Simulation summary

- aqueous [Ta(C3H6NO3)(OH)4], octahedral, singlet, ligand bound by 1 alcohol O and 1 carboxyl O, protonated at amine N; ligand, in any protonation state: L-serinate: ωB97M-V/SMD//B3LYP-D4 with no outer waters Wiberg bond order from Ta to the ligand's alcohol O 0.84, Wiberg bond order from Ta to the ligand's carboxyl O 0.39, lowest Wiberg bond order from Ta to hydroxide 0.62, highest Wiberg bond order from Ta to hydroxide 0.88